DFT results

HSE06 gives a defect pair of a F-for-O substitution and a Nb-for-Hf substitution in baddeleyite-type HfO<sub>2</sub> (charge 0, spin 1, on the O site with 3 Hf at a mean 2.08 Å, about C1 symmetry, nucleus: O with 3 Hf at 2.12 to 2.22 Å and 1 Nb at 2.17 Å, 2.17 Å from the atom with the most spin) an atomic p spin population ρ<sub>p</sub> (PAW sphere) of 0.009 electrons. HSE06 gives C on Al's site next to Ge on Al's site in α-Al2O3 [R-3c] (charge -1, spin 1/2, about C3 symmetry, nucleus: O with 4 Al at 1.89 to 2.00 Å, 2.67 Å from the atom with the most spin, mean of 3 alike) (remark: this charge is never the stable one) an atomic p spin population ρ<sub>p</sub> (PAW sphere) of 0.028 electrons. HSE06 predicts that a defect pair of a Be-for-B substitution and a Be-for-B substitution in hexagonal BN (at the measured lattice, charge +1, spin 3/2, about C1 symmetry, nucleus: N with 1 B at 1.43 Å and 2 Be at 1.58 to 1.62 Å, with the most spin) has an atomic p spin population ρ<sub>p</sub> (PAW sphere) of 0.509 electrons. HSE06 predicts that C on O's site next to Ga on Zr's site in monoclinic ZrO2 [P21/c] (charge 0, spin 1/2, on the O site with 3 Zr at a mean 2.09 Å, about C1 symmetry, nucleus: O with 3 Zr at 2.03 to 2.18 Å, 2.98 Å from the atom with the most spin) (remark: this charge is never the stable one) has an atomic p spin population ρ<sub>p</sub> (PAW sphere) of 0.011 electrons. HSE06 gives a defect pair of a N-for-O substitution and a Sr-for-Hf substitution in ordered Hf<sub>0.5</sub>Zr<sub>0.5</sub>O<sub>2</sub> [Pc] (polar orthorhombic phase, Hf and Zr in alternate (001) planes, charge 0, spin 1/2, on the O site with 2 Hf and 1 Zr at a mean 2.11 Å, about C1 symmetry, nucleus: O with 2 Hf at 1.99 to 2.18 Å and 1 Zr at 2.12 Å, 2.72 Å from the atom with the most spin) an atomic p spin population ρ<sub>p</sub> (PAW sphere) of 0.015 electrons. HSE06 gives a defect pair of a Be-for-Al substitution and a Sc-for-Al substitution in 2H-AlN (charge 0, spin 1/2, about C1 symmetry, nucleus: N with 4 Al at 1.89 to 1.90 Å, 2.87 Å from the atom with the most spin) an atomic p spin population ρ<sub>p</sub> (PAW sphere) of 0.033 electrons. HSE06 predicts that Hf on Si's site next to Mg on Si's site in β-Si3N4 [P63/m] (charge -1, spin 1/2, about Cs symmetry, nucleus: N with 1 Si at 1.69 Å, 1 Hf at 1.98 Å and 1 Mg at 2.01 Å, with the most spin) has an atomic p spin population ρ<sub>p</sub> (PAW sphere) of 0.479 electrons. HSE06 predicts that a defect pair of a Zr-for-Si substitution and a Zr-for-Si substitution in α-quartz SiO<sub>2</sub> (charge -1, spin 1/2, about C1 symmetry, nucleus: O with 1 Si at 1.59 Å and 1 Zr at 1.97 Å, 1.97 Å from the atom with the most spin) (remark: a lower, rearranged state exists) has an atomic p spin population ρ<sub>p</sub> (PAW sphere) of 0.007 electrons.